Calculated properties

otherwise bare Si(001)-(2×1), reaction H* + H* → H2(g) (recombinative desorption) at neighbouring atoms of two dimers in one row (Si-H and Si-H), surface cell area 2.36 nm²
functional: rev-vdW-DF2//r2SCAN+rVV10
remark: not checked against measurements; a bare dimer is flat rather than buckled in some state; includes a rearrangement after desorption; the reference surface relaxed to a lower form
desorption energy of the gaseous product: -0.44 eV

OH-terminated α-cristobalite SiO₂(101), 4.9 single SiOH/nm², reaction O-SiMe3* + Sn(NMe2)4 → O-Sn(NMe2)3* + SiMe3(NMe2) (inhibitor's displacement; following O-H* + SiMe3(NMe2) → O-SiMe3* + HNMe2; the grafted Si is bonded to one O of the surface), surface cell area 1.63 nm²
functional: ωB97M-V//r2SCAN+rVV10
remark: not checked against measurements; includes a rearrangement after desorption
desorption energy of the gaseous product: -0.14 eV